Formula  Symmetry  Method  Incompressibility [GPa]
ordered Ta<sub>0.5</sub>Nb<sub>0.5</sub>Po<sub>3</sub>  Amm2  r2SCAN+rVV10  41
Hf4NH5  R3m  r2SCAN meta-GGA  174
CoWTe4  P63/mmc  r2SCAN+rVV10  46
Rb<sub>2</sub>Sn<sub>2</sub>Te<sub>3</sub> (rubidium tin telluride)  I2<sub>1</sub>3  r2SCAN meta-GGA  7
rhombohedral mercury titanate  R3c  r2SCAN+rVV10  168
C<sub>4</sub>Nb<sub>3</sub>OZr<sub>2</sub>  R-3m  r2SCAN meta-GGA  259
Ba<sub>2</sub>NNb<sub>5</sub>O<sub>11</sub>V<sub>3</sub>  Amm2  r2SCAN meta-GGA  199
chalcopyrite magnesium silicon arsenide  I-42d  r2SCAN+rVV10  67
AlWO<sub>4</sub> (aluminum tungsten oxide)  Pmn2<sub>1</sub>  DFT (PBEsol)  127
GeMoSi  P4/nmm  r2SCAN meta-GGA  194
Cl<sub>6</sub>F<sub>7</sub>MoO<sub>3</sub>Te<sub>2</sub>V  Pm  r2SCAN+rVV10  21
ScTi<sub>2</sub>W<sub>3</sub>C<sub>6</sub> (scandium titanium tungsten carbide)  R3m  DFT (PBEsol)  313
Cl<sub>5</sub>Ga<sub>2</sub>NO<sub>2</sub>  P-1  r2SCAN+rVV10  10
SnIrTe (tin iridium telluride)  P2<sub>1</sub>3  r2SCAN+rVV10  128
Cu<sub>6</sub>TaNbTe<sub>8</sub> (copper tantalum niobium telluride)  F-43m  r2SCAN meta-GGA  34
Ca<sub>2</sub>Al<sub>3</sub>Zr<sub>14</sub>N<sub>19</sub> (calcium aluminum zirconium nitride)  R3m  r2SCAN meta-GGA  228
MnAlSi (manganese aluminum silicide)  Fdd2  r2SCAN+rVV10  123
ZnIn2GeN4  Pmn21  r2SCAN+rVV10  161
molybdenum(III) oxide  Ia-3  r2SCAN+U  186
NbVO<sub>5</sub> (niobium vanadium oxide)  P4/nmm  r2SCAN meta-GGA  73
Ba2GeSb4S10  P42/mbc  r2SCAN+rVV10  26
intermetallic La<sub>2</sub>YMg<sub>2</sub>  R-3m  r2SCAN meta-GGA  34
Sc8O7N  Pmmm  r2SCAN meta-GGA  194
MoOsB<sub>4</sub> (molybdenum osmium boride)  P-6m2  r2SCAN meta-GGA  322
vanadium tetraphosphide  C2/c  r2SCAN meta-GGA  83
AgScS<sub>2</sub> (silver scandium sulfide)  P3m1  r2SCAN+rVV10  78
intermetallic CaPb<sub>5</sub>  P-3m1  r2SCAN meta-GGA  43
BiSbSeTe<sub>2</sub>  R3m  r2SCAN meta-GGA  21
CoAs2  P21/c  r2SCAN meta-GGA  142
DyNiSn4  Cmmm  r2SCAN meta-GGA  72
C<sub>2</sub>MnO<sub>6</sub>Sr  P-31c  r2SCAN+U  87
Fe2Se3S  P21  r2SCAN+rVV10  136